Computed values

Q: What does r2SCAN+rVV10 give for trigonal Ge2In2S5 (space group P-3m1, no. 164) (remark: without LO-TO splitting)?
A: The highest Γ-point phonon frequency is 327 cm^-1.

Q: What does TM give for monoclinic RbK2NaI4 (space group P2/m, no. 10)?
A: The hole eff. mass (directional harmonic avg.) is 0.994 m₀.

Q: What does optB88-vdW give for rhombohedral stannous telluride (SnTe) (space group R-3m, no. 166) (biaxial ε∥ = -0.75%, (0001) plane) (remark: without LO-TO splitting)?
A: The highest Γ-point phonon frequency is 161 cm^-1.

Q: What does PBEsol give for tetragonal ordered Mg0.2Cd0.8Se (space group I-4m2, no. 119) (remark: doubtful)?
A: The average electronic part of the relative permittivity is 7.250 and the long-wavelength index of refraction (isotropic average) is 2.693.

Task: estimate the r2SCAN result for orthorhombic GaAl3P3Sb (space group Pmm2, no. 25) (keeping the GaAl3P3As lattice).
Answer: average distance from each atom to its closest neighbor 2.368 Å and ⟨dNN⟩ (Sb site, 4-fold coordination) 2.544 Å

Task: estimate the r2SCAN-L result for MoP (space group Cmcm).
Answer: density of states N(E) averaged over approximately EF ± 0.2 eV 0.640 states/eV per atom and mean Fermi velocity ⟨vF⟩ 4.813 10⁵ m/s

Task: estimate the r2SCAN result for rhombohedral gallium(III) antimonide (GaSb) (space group R-3m, no. 166).
Answer: GH 32.05 GPa, VRH Young's modulus 79.58 GPa, energy relative to zinc blende 83.95 meV per atom, Hill-averaged Poisson ratio 0.242 and theoretical Vickers hardness (Hv, empirical model) 4.839 GPa
When GaSb (F-43m) is measured, the shear modulus is 34 GPa (polycrystal, 298 K) and the Knoop hardness is 450 kgf/mm², or 4.41 GPa (300 K). When GaSb (sphalerite, F-43m) is measured, the Young's modulus is 76 GPa and the Poisson's ratio is 0.3.

Q: What does HSE06 give for monoclinic KC2O2 (space group C2/m, no. 12)?
A: The calculated VBM–CBM gap is 4.17 eV.

Task: estimate the r2SCAN+D3(BJ) result for stannite-type Cu2CdSiTe4.
Answer: formation energy -0.20 eV per atom

Q: What does GW (G₀W₀@HSE06) give for wolframite-type ScTaO4 (space group P2/c) (-3% uniaxial strain along [010], other dimensions held)?
A: The calculated VBM–CBM gap is 6.54 eV.

Q: What does MACE-MPA-0 (machine-learned potential) give for cubic ordered Sr0.75Ca0.25O (space group P-43m, no. 215)?
A: The bulk modulus B0 is 62 GPa.

Q: What does vdW-DF-cx give for Sc2RuPt (space group P4/mmm) (remark: doubtful)?
A: The mean Fermi velocity ⟨vF⟩ is 5.036 10⁵ m/s.